Crystal & System & Functional & Remark & Quadrupole coupling C_Q of ¹⁷O [MHz] & Field-gradient asymmetry η \\
\hline
a-InGaZnO₄ obtained at a quenching rate of 3 K ps⁻¹ & O atom (bonded to 2 In and 1 Ga; to 2 In and 2 Ga without the defect; 3.07 Å from the defect) at an O vacancy holding one H (charge +1; as H on metal; the missing O was bonded to 1 In, 1 Ga and 2 Zn; nearest metals Zn at 1.7 Å, Zn at 1.8 Å, Ga at 2.1 Å, In at 3.0 Å and Zn at 3.2 Å) & r2SCAN & such values missed their lab check; a learned potential made the glass; includes a lasting rearrangement of the glass & -4.11 & 0.63 \\